Calculated properties

| formula | symmetry | system | method | remark | result |
|---|---|---|---|---|---|
| gaseous LaCp2(NMe2) | - | - | PBE0-D3(BJ) | - | μ 2.04 D; HOMO eigenvalue -5.61 eV; calculated ΔE_HOMO-LUMO 4.40 eV; E_ZPVE 648.4 kJ mol⁻¹; standard absolute molar entropy, 298 K 526 J/(mol K); harmonic vibrational frequency of the most intense IR band 781 cm^-1 |
| (001)Si/SiO₂ structure | - | Si atom (bonded to 2 O at 1.62 to 1.63 Å and 2 Si at 2.40 to 2.43 Å; 1.4 Å from the defect's centre; 0.1 Å into the amorphous SiO2 from the interface) at an O vacancy (charge 0; 1.4 Å into the amorphous SiO2 from the interface) in a stack | HSE06 ΔSCF | atoms' shifts narrowly missed their lab check; one small model of the interface; the frozen core made Si's shifts 12% too large in test molecules; includes this model's interface dipole | binding-energy shift of the Si 2p photoemission line from its mean position in the defect-free Si interior 1.86 eV |
| CH₂NCH* → CH₂NC* + H* on Cu(111) | - | - | rev-vdW-DF2 | this method missed its lab check | activation energy (E_a) relative to the adsorbed reactant state 0.87 eV |
| wet chemical oxidation of the Ge-Si bond in SiGe (cluster model Ge(SiH₃)(OH)₂-SiH₃) by HO₂⁻ in water | - | 1 M etchant, +6 explicit H2O, multi-step oxidation | LC-ωPBE-D3(BJ)/SMD//B3LYP-D4 | this method missed its lab check; ωB97M-V's barriers for Ge and SiGe are far above those from measured etch rates | ΔG‡(25 °C, largest rise from reactants or any earlier minimum) 41.4 kJ mol⁻¹; decadic logarithm of the Eyring–Polanyi rate per bond in s⁻¹ at 25 °C with etchant at 1 mol dm⁻³ 5.5 |
| cesium–rhenium neutral-atom pair in isolation | - | lowest-energy state found, separate α and β spatial orbitals | scalar-relativistic CCSD(T) | unlike r2SCAN's | difference between the numbers of majority- and minority-spin electrons at 1.2 Å 0.00; difference between the numbers of majority- and minority-spin electrons at 1.8 Å 2 |
| gaseous GaMe(PH3) | - | name: methyl(phosphine)gallium | CCSD(T)//ωB97X-D3(BJ) | not checked against measurements | vertical ionisation energy (VIE) 7.46 eV; adiabatic ionization energy (AIE) 7.04 eV |
| polar orthorhombic (Pca21) HfO2 with Mg on 6.25% of the cation sites and compensating vacancies on 3.12% of the O sites | - | (001) film at +2% biaxial strain, one quasi-random Hf30Mg2O62 cell, single domain, axis 1 the long one and 3 along the polarization as counted from fluorite | r²SCAN+rVV10 | not checked against measurements | elastic constant C11 282 GPa; elastic constant C22 363 GPa; elastic constant C33 370 GPa; elastic constant C23 113 GPa; elastic constant C13 83 GPa; elastic constant C12 87 GPa |
| Al_5 cluster adsorbed on the α-cristobalite SiO₂(101) surface at a coverage of 4.9 single silanols/nm² | - | lowest total energy among the structures sampled, no cluster-surface reaction | r²SCAN+rVV10 | this method missed its lab check; may include a change of the surface itself; rests on an intact structure that is metastable against reacting with the surface | single-atom removal energy, referenced to an isolated adatom on the surface 2.09 eV |
| YAG (Y₃Al₅O₁₂) | Ia3̄d | B at the Y position (BY) | DD-RSH-CAM | - | emission linewidth at room temperature for electron capture by the +1 charge state 0.84 eV |
| low-density amorphous InGaZnO₄ (5.24 g/cm³) | - | In atom (neighbours O at 2.10, 2.15, 2.20 and 2.32 Å; nearest metal Zn at 3.15 Å; 2.25 Å from the defect) with the most spin in its sphere at an O vacancy holding one H (charge 0; as H on metal; the missing O was bonded to 1 In, 1 Ga and 1 Zn; nearest metals Zn at 2.1 Å, Ga at 2.2 Å, In at 2.3 Å, Zn at 2.8 Å and In at 3.0 Å) | LAK on r²SCAN geometries | a learned potential made the glass; this form is never the stable one in HSE06 | s-projected atomic spin population (PAW sphere) 0.218 electrons; l = 1 projected spin population in the atom's PAW augmentation sphere 0.088 electrons; d-projected spin population within the atomic PAW sphere -0.005 electrons |
| amorphous mixed oxide of indium, gallium and zinc in the atomic proportions 2:2:1 | - | In atom (with a share of the trapped electrons; neighbours O at 2.22, 2.23 and 2.26 Å; nearest metal Ga at 2.85 Å; 4.18 Å from the defect) at interstitial H (charge -1; as a hydroxyl; nearest metals Ga at 2.5 Å, In at 2.7 Å, Ga at 3.2 Å, In at 3.2 Å and Ga at 3.5 Å) | r2SCAN | not checked against measurements; a learned potential made the glass; it may ionize in a larger cell; metals trap two of the electrons, and in HSE06 such forms are almost never as stable as charge +1; includes a lasting rearrangement of the glass; without the cell's charged background, about 0.2 eV higher per unit of positive charge; with the core hole its sign may differ | initial-state In 1s binding energy relative to the average for indium in the defect-free film 0.06 eV; initial-state In 1s core-level shift (CLS) from the same atom's binding energy in the pristine structure -0.34 eV |
| gas-phase reaction Sn(OH)4 → Sn(OH)3 + OH | - | - | a collision-limit estimate on CCSD(T)//PBE0-D3(BJ) | not checked against measurements | log10(k∞,max/s⁻¹) at 200 °C -23.2; log10(k∞,max/s⁻¹) at 300 °C -16.0; log10(k∞,max/s⁻¹) at 400 °C -11.0 |